ordered Zr0.5Ti0.5AgCuIn (P-4m2, no. 115), in the unit cell of ZrTiPd2Cu2In2 / LDA / density of states within about 0.2 eV of the Fermi level: 0.428 states/eV per atom
HgRh2NiC (P4/mmm, no. 123) / PBEsol / density of states within about 0.2 eV of the Fermi level: 0.307 states/eV per atom / shear modulus (Hill average): 87.12 GPa / Young's modulus (Hill average): 232.6 GPa / elastic constant C11: 404.2 GPa / elastic constant C12: 154.8 GPa / elastic constant C13: 168.4 GPa
Ti7Ir (Pm-3, no. 200) / OFR2 / density of states within about 0.2 eV of the Fermi level: 1.881 states/eV per atom
BaCo2GeP (I4mm) / r2SCAN / density of states within about 0.2 eV of the Fermi level: 0.458 states/eV per atom / Drude plasma energy (mean over directions): 3.490 eV / Drude plasma energy (in the basal plane): 3.834 eV / Drude plasma energy (along c): 2.675 eV / resistivity times mean free path, ρλ (mean over directions): 20.21 10⁻¹⁶ Ω m² / resistivity times mean free path, ρλ (in the basal plane): 16.45 10⁻¹⁶ Ω m²
LiPd2In (Fm-3m, no. 225) / r²SCAN+D3(BJ)-ATM / density of states within about 0.2 eV of the Fermi level: 0.398 states/eV per atom / mean Fermi velocity: 7.893 10⁵ m/s
IrCoAl2 (Fm-3m, no. 225), in the unit cell of IrRhAl2 / r²SCAN+rVV10 / density of states within about 0.2 eV of the Fermi level: 0.343 states/eV per atom / mean Fermi velocity: 6.118 10⁵ m/s / spin polarisation near the Fermi level: 37.24 % / largest spin moment on one atom: 0.877 μB
L12 TiPd3, +3% axial strain along [111] at fixed cross-section / HSE06 / density of states within about 0.2 eV of the Fermi level: 0.324 states/eV per atom / mean Fermi velocity: 3.033 10⁵ m/s / energy relative to the unstrained cell: 13.47 meV/atom / uniaxial stress, positive in tension: 9.297 GPa
Ir2Si (P-62m, no. 189), in the unit cell of Pt2Si / LDA / density of states within about 0.2 eV of the Fermi level: 1.154 states/eV per atom
HgSnSbBi (R3m, no. 160) / HSE06 / density of states within about 0.2 eV of the Fermi level: 0.250 states/eV per atom / mean Fermi velocity: 5.657 10⁵ m/s
ordered Ba0.5Sr0.5IrGe3 (Amm2, no. 38) / LDA / density of states within about 0.2 eV of the Fermi level: 0.364 states/eV per atom
CGe2Si5 (P3m1, no. 156), +1.5% [11-20]/[1-100] shear strain / OFR2 / density of states within about 0.2 eV of the Fermi level: 0.068 states/eV per atom
Sn3InO (Pm-3m, no. 221), -2% biaxial strain parallel to (001) / GAM / density of states within about 0.2 eV of the Fermi level: 0.412 states/eV per atom / mean in-plane stress, positive in tension: -2.223 GPa
In7Sn2 (P-31m, no. 162) / PBEsol (remark: doubtful) / density of states within about 0.2 eV of the Fermi level: 0.452 states/eV per atom
Sc2ZrIn (P4/mmm, no. 123), +1% biaxial strain parallel to (001) / PBEsol / density of states within about 0.2 eV of the Fermi level: 0.974 states/eV per atom / mean Fermi velocity: 2.889 10⁵ m/s / energy relative to the unstrained cell: 0.571 meV/atom / mean in-plane stress, positive in tension: 0.622 GPa
AgCuC2 (C2/m, no. 12), in the unit cell of AgCuO2 / PBEsol / density of states within about 0.2 eV of the Fermi level: 0.251 states/eV per atom / mean Fermi velocity: 3.759 10⁵ m/s / Drude plasma energy (mean over directions): 3.270 eV / resistivity times mean free path, ρλ (mean over directions): 22.56 10⁻¹⁶ Ω m²
MgScAgNi (F-43m, no. 216) / SOGGA / density of states within about 0.2 eV of the Fermi level: 0.683 states/eV per atom / mean Fermi velocity: 5.325 10⁵ m/s